compound; space group; case; method; remark; result
(100)-oriented TiNb7 surface; I4/mmm; 4.6 Å thick film; r2SCAN; -; "average nearest-neighbour interatomic distance 2.661 Å; film thickness t from the outermost nuclear positions 2.208 Å; closest atom–atom distance 2.639 Å"
RuIrNi2Al4; R-3m; Pt_{Ir}, sublattice concentration 1/4; r2SCAN; -; D(E) averaged from about 0.4 eV below to about 0.4 eV above E_F 0.468 states/eV per atom
Sr3Ru4Sn4; I-43m; -; r²SCAN+rVV10; -; formation energy from the elements -0.38 eV per atom
(001)-oriented RuPd2NiGe2 surface; P4_2/nmc; 12.7 Å thick film; LDA; -; WF 4.98 eV
SnSi15; Pmm2; Ge substituting for Si (site 2 of 11), 1 in 30; r2SCAN; -; "unit cell dimension a 3.902 Å; b-axis length 7.811 Å; length of lattice vector c 11.03 Å; doped-site bond distance d_avg, averaged over the 4 nearest neighbours 2.405 Å; relative change in mean atomic volume 0.337 %"
2H-NbS2; P63/mmc; Si substituting for S, 1 in 16; rVV10; -; D(E) averaged from about 0.4 eV below to about 0.4 eV above E_F 0.499 states/eV per atom
Pt7Ge; Fm-3m; Pt_{Ge}^{×}, 32-atom simulation cell, Ge-rich chemical potentials; r²SCAN+SOC; -; energy of formation 1.38 eV
Cs2ZnPo2; C2/c; Ga substituting for Zn, 1 in 6; PBEsol; doubtful: the moment doesn't fit the electron count, so bands are partly filled on this k-mesh; "total spin moment m_s of the cell 0.894 μB; max. atomic spin moment m_s 0.154 μB"
BaSr2Si3O9; R3m; -; r2SCAN; -; mean atomic volume 11.1 Å³ per atom
Mg3Sn5O8; P4mm; -; rVV10; -; effective mass of electrons 0.59 m0
(110)-oriented CrRu5Al4 surface; P4/mmm; 8.4 Å thick film; PBEsol; -; WF 4.85 eV
Cd2Pb3Sn3S8; Pmm2; -; PBEsol; -; E_mix (ref. Pb5Sn3S8 and Cd5Sn3S8, both Pmm2) 18.12 meV/atom
BaPt2Al2; I4/mmm; Pd substituting for Pt, 25% Pd; r²SCAN+rVV10+SOC; -; D(E) averaged from about 0.4 eV below to about 0.4 eV above E_F 0.457 states/eV per atom
FrKAg2Te2; P-3m1; S_{Te}, sublattice concentration 1/8; PBEsol; -; substitution energy 0.05 eV
Y3CTe; Cmcm; Gd substituting for Y (14-fold site), 1 in 18; PBEsol+SOC; -; "max. atomic spin moment m_s 6.851 μB; maximum on-site orbital magnetic moment (absolute value) 0.025 μB"
(10-10)-oriented MgPtSn surface; P-62m; 10.7 Å thick film; r²SCAN+D3(BJ); -; WF 4.48 eV